Calculated properties

GeSi3O8 (P2/m, no. 10), neutral silicon monovacancy (site 2 of 2), 48 atoms per supercell by GGA-PBEsol => avg. 1NN radial relaxation around the defect (+ outward, − inward) 0.133 Å, maximum host-atom displacement 0.168 Å
indium aluminum nitride (InAlN2) (R3m, no. 160), neutral aluminum on the indium site, 28 atoms per supercell by GGA-PBE => avg. 1NN radial relaxation around the defect (+ outward, − inward) -0.211 Å, maximum host-atom displacement 0.232 Å
Nb2V2CN3 (P1, no. 1), neutral nitrogen monovacancy (next to 2 Nb and 4 V), 32 atoms per supercell by GGA-PBE => avg. 1NN radial relaxation around the defect (+ outward, − inward) 0.039 Å, maximum host-atom displacement 0.133 Å
yttrium scandium aluminum nitride (YScAl2N4) (P2/m, no. 10), neutral yttrium monovacancy, 32 atoms per supercell by GGA-PBEsol => avg. 1NN radial relaxation around the defect (+ outward, − inward) 0.039 Å, maximum host-atom displacement 0.143 Å
GaAlAsSb (R3m, no. 160), neutral aluminum monovacancy, 28 atoms per supercell by GGA-PBEsol => avg. 1NN radial relaxation around the defect (+ outward, − inward) -0.400 Å, maximum host-atom displacement 0.451 Å
Mn2SSe (R-3m, no. 166), neutral selenium monovacancy, 28 atoms per supercell by GGA-PBEsol => avg. 1NN radial relaxation around the defect (+ outward, − inward) 0.401 Å, maximum host-atom displacement 0.418 Å
GeSi5 (I-4m2, no. 119), neutral germanium monovacancy, 30 atoms per supercell by GGA-PBEsol => avg. 1NN radial relaxation around the defect (+ outward, − inward) -0.424 Å, maximum host-atom displacement 0.506 Å
BaCu3Ga4 intermetallic (P4/mmm, no. 123), neutral copper monovacancy (5-fold site), 32 atoms per supercell by GGA-PBE => avg. 1NN radial relaxation around the defect (+ outward, − inward) 0.140 Å, maximum host-atom displacement 0.568 Å